Simulation summary

Formula, Symmetry, Method, Result
SrGaSn, "P6_3/mmc, #194", r²SCAN, shear modulus 30 GPa; Young's modulus 73 GPa
CaFe6Ga6, Immm, r²SCAN, shear modulus 67 GPa; Young's modulus 167 GPa
Bi4Te5Se, "R-3m, #166", HSE, calculated band gap 0.71 eV
In2SnS, "I-42d, #122", r²SCAN, volume 31.1 Å³/atom